[r2SCAN] (001)-oriented orthorhombic AcPd2Al5 surface [Immm]: E_surf = 1.41 J/m²